DFT results

Crystal, Symmetry, Functional, Result
tetragonal Sr2CaPN, "P4/mmm, #123", r²SCAN, ΔE(VB1–VB2) 0.00 eV
monoclinic C10H18P2Sn, "C2/c, #15", r²SCAN+rVV10, V/N 9.8 Å^3/atom
Tl2Ru2O7, Fd-3m, r²SCAN, incompressibility 174 GPa
PbLa2I2, P-3m1, HSE06, calculated minimum direct energy gap 0.70 eV; calculated band gap in the presence of spin-orbit coupling 0.12 eV; calculated lowest direct energy gap with spin–orbit effects 0.55 eV
Ba2CaPd4Ge3, P-4m2, r²SCAN, ħω_p 3.21 eV; rms electron group velocity at E_F 4.09 ×10⁵ m/s; interconnect figure of merit ρλ 21.4 ×10⁻¹⁶ Ω m²; min. plasma freq. 2.16 eV; ħω_p (max) 3.63 eV; ρλ product along the best axis 17.5 ×10⁻¹⁶ Ω m²
α-Hf(HPO4)2·H2O, -, r²SCAN+rVV10, C46 9.3 GPa
rhombohedral Cs2BaOs3O12, "R-3m, #166", r²SCAN, 5p orbital population per Cs atom (occupied states) 5.9; occupied Cs 5p band centre relative to E_F -7.64 eV; 5p orbital population per Ba atom (occupied states) 5.9; occupied Ba 5p band centre relative to E_F -12.68 eV; 5d orbital population per Os atom (occupied states) 4.9; occupied Os 5d band centre relative to E_F -6.26 eV
trigonal MnCo3Ga2, "P-3m1, #164", r²SCAN, average QTAIM charge of Mn 0.56 e; average QTAIM charge of Co -0.35 e; average QTAIM charge of Ga 0.25 e